First-principles data

When a short-circuited Au(001)/PbTiO3(001)/Au(001) capacitor with a tetragonal P4mm film (16 cation planes thick, ending in TiO2 below and PbO above, fcc Au strained to fit the film, abrupt single-domain model, polarized toward the top interface, reached by spontaneous reversal from the opposite polarity, at the interface that the polarization points away from) is calculated with r2SCAN+rVV10 (remark: not checked against measurements; the electrode is strained by up to 5.7%; the film reconstructed here), the areal density of contacts from the film's O to the electrode's Au is 13.3 per nm², the shortest length of contacts from the film's O to the electrode's Au is 2.26 Å, the mean length of contacts from the film's O to the electrode's Au is 2.26 Å, the areal density of contacts from the film's Ti to the electrode's Au is 26.6 per nm², the shortest length of contacts from the film's Ti to the electrode's Au is 3.20 Å and the mean length of contacts from the film's Ti to the electrode's Au is 3.21 Å.